W2Ta5C7 in R-3m, no. 166, under uniaxial strain of +2% in the [1-100] direction / r²SCAN / lattice constant c: 53.43 Å / density: 14.63 g cm⁻³ / ⟨dNN⟩: 2.205 Å / min. C–1NN distance: 2.162 Å / distance from C to its farthest first-shell neighbor: 2.278 Å / mean transverse strain ε_trans: -0.540 %
Ti8C5 in R-3m, no. 166, +1.5% equibiaxial strain in (0001) / GGA-PBEsol / volume: 12.3 Å³ per atom
Ga2Al2BP5 in R3m / GGA-PBE / enthalpy of formation: -0.34 eV atom⁻¹
ordered Cd0.5Hg0.5S0.5Se0.5 in R3m, no. 160, under uniaxial strain of +1.6% in the [0001] direction / LDA / lowest zone-center optical phonon frequency (negative if imaginary): 29.15 cm^-1
GeBiSbSe4 in I-4m2, no. 119 / LDA / volume: 25.9 Å³ per atom
Ba2CoS2Br2 in I4/mmm, spins ferromagnetic / revPBE (remark: doubtful) / total magnetic moment per atom: 0.32 Bohr magnetons per atom
CdHgSeTe in R3m, +2% biaxial strain in the (0001) plane / GGA-PBE / strain energy Es: 5.463 meV atom⁻¹ / average in-plane stress (tensile positive): 1.364 GPa
ordered Sn0.5Ge0.5 in R-3m, no. 166, +3% equibiaxial strain in (0001) / GFN1-xTB (tight binding) / strain energy Es: 17.98 meV atom⁻¹ / average in-plane stress (tensile positive): 3.313 GPa
Al2FeLa3O9 in P4/mmm, no. 123, -1% equibiaxial strain in (001) / GGA-PBEsol / density of states within about 0.4 eV of the Fermi energy: 0.172 states/eV per atom / spin polarisation of the electronic states near the Fermi level: -55.26 % / strain energy Es: 3.015 meV atom⁻¹ / average in-plane stress (tensile positive): -4.357 GPa
ordered K0.5Na0.5GaTe2 in I422, no. 97, under uniaxial strain of +2% in the [110] direction / GGA-PBEsol / mean transverse strain ε_trans: -0.363 %
ordered W0.5Mo0.5SSe in Cm, no. 8, +1.5% equibiaxial strain in (100) / PBE+D3(BJ) / harmonic mean of the directional hole effective masses: 0.687 m_0 / strain energy Es: 6.207 meV atom⁻¹ / average in-plane stress (tensile positive): 3.615 GPa
CdCl2 in R-3m, no. 166, under uniaxial strain of +0.75% in the [1-100] direction / PET-OMat-S+D3(BJ) (machine-learned potential) / lowest zone-center optical phonon frequency (negative if imaginary): 124.2 cm^-1
Co13Rh4La6 in Im-3m, no. 229 / GGA-PBE / enthalpy of formation: -0.05 eV atom⁻¹
rock-salt PbSe in Fm-3m / GGA-PBE / calculated energy band gap: 0.38 eV [experiment: band gap 0.26 eV (halite, 298 K)]
kesterite SnZnCu2Se4 in I-4, no. 82, +2% equibiaxial strain in (001), other strain components zero / GGA-PBEsol / strain energy Es: 7.826 meV atom⁻¹ / average in-plane stress (tensile positive): 2.667 GPa
Ni8CN in Fm-3m, no. 225 / GGA-PBE / enthalpy of formation: 0.14 eV atom⁻¹